Computed values

Task: estimate the optB88-vdW result for ordered W<sub>0.5</sub>Mo<sub>0.5</sub>Se<sub>0.75</sub>Te<sub>1.25</sub> (P3m1) ((0001)-plane biaxial strain: +1.6%, cell clamped out of plane).
Answer: theoretical band-gap energy 0.00 eV

Q: What does WC give for antiperovskite Sc3AlC (Pm-3m)?
A: The theoretical band-gap energy is 0.00 eV.

Task: estimate the DFT-PBEsol result for Li<sub>3</sub>Au<sub>5</sub> (P3m1).
Answer: theoretical band-gap energy 0.00 eV

Task: estimate the HSE06@PBE result for ordered Mg<sub>0.5</sub>Cd<sub>0.25</sub>Zn<sub>0.25</sub>S (Pm) (+0.75% equibiaxial strain in (010)).
Answer: theoretical band-gap energy 3.09 eV